First-principles data

triclinic C6H6N2O5 [P-1] / r2SCAN+rVV10 / E_f: -0.54 eV per atom
MgCu3Au4 [Pmma] / DFT-r2SCAN / E_f: -0.19 eV per atom